Simulation summary

SrCu3Mn4O12 [Im-3] by hybrid DFT (HSE06) => formation energy per atom -1.5 eV/atom